First-principles data

| compound | symmetry | functional | wavelength (dip in reflectance) [nm] | reflectance (dip in reflectance) [%] |
|---|---|---|---|---|
| Fe2Co2Al | R-3m | r2SCAN | 450 | 49 |
| Ni2VGa | Fm-3m | r2SCAN | 710 | 43 |
| Al3PtHf3Ge2 | P-62m | r2SCAN | 470 | 43 |
| CuCrTi2 | P4/mmm | r2SCAN | 500 | 48 |
| Zn2Rh3Nb | Cmmm | r2SCAN | 630 | 48 |
| Cu2Ca2BaGe2 | R-3m | r2SCAN | 390 | 39 |
| SnFe2Sr3O9 | P-3m1 | r²SCAN+U | 560 | 12 |
| AlZnTa4C2 | P-6m2 | r2SCAN | 440 | 42 |
| La4GeS3 | R-3m | r²SCAN+rVV10 | 660 | 23 |
| NiCuS2 | I-42d | r2SCAN | 420 | 25 |
| Sc2SbO | Pmmn | r2SCAN | 610 | 35 |
| CaBaGe3 | Cmcm | r2SCAN | 690 | 37 |
| GaAuSc2 | Fm-3m | r2SCAN | 610 | 40 |
| SnNi4Y | F-43m | r2SCAN | 410 | 44 |
| GaPtPd2 | Fmmm | r2SCAN | 690 | 57 |
| In3CdMg4 | P4/mmm | r2SCAN | 720 | 74 |